Calculated properties

1. pristine Al(111), ordered monolayer of the phosphonic acid C12H27O3P (R-PO(OH)2 → RPO3* + H2, R = dodecyl), 4.15 molecules per nm², 2 per cell: r2SCAN+rVV10 on rev-vdW-DF2 geometries (remark: not checked against measurements) work function Φ of the uncoated substrate 4.15 eV
2. uncoated RuO2(110) substrate, ordered monolayer of the phosphonic acid C6H7O3P (R-PO(OH)2 → RPO3H* + H*, R = phenyl, H* on a surface anion), 2.55 molecules per nm², 1 per cell: rev-vdW-DF2 (remark: not checked against measurements; r2SCAN+rVV10's magnetism here may be an artefact) work function Φ of the uncoated substrate 5.68 eV
3. pristine Pt(111), ordered monolayer of the thiol C6H5F9S (R-SH → RS* + ½ H2, R = 1H,1H,2H,2H-perfluorohexyl), 3.75 molecules per nm², 1 per cell: optB88-vdW on rev-vdW-DF2 geometries (remark: not checked against measurements; noisy by about 0.05 eV) work function Φ of the uncoated substrate 5.98 eV
4. bare Au(111), ordered monolayer of the thiol C6H5F9S (R-SH → RS* + ½ H2, R = 1H,1H,2H,2H-perfluorohexyl), 2.29 molecules per nm², 1 per cell: optB88-vdW on rev-vdW-DF2 geometries (remark: not checked against measurements; noisy by about 0.05 eV; without the herringbone reconstruction) work function Φ of the uncoated substrate 5.50 eV